| formula | system | functional | remark | baseline mean ICOHP per surviving Ge–Ge back bond, prior to modification, surface Ge that goes on to bond 1 added S [eV] | average back-bond ICOHP to Ge after surface modification (unbroken bonds, surface Ge with 1 added S) [eV] |
|---|---|---|---|---|---|
| initially bare Ge(100), with buckled dimers (p(2×2)), after adsorbing 12.5 S per nm² | 1.28 nm² cell | r2SCAN+rVV10 | a rebuilt layer, which a real surface needn't reach; from a provisional projection | -4.75 | -5.02 |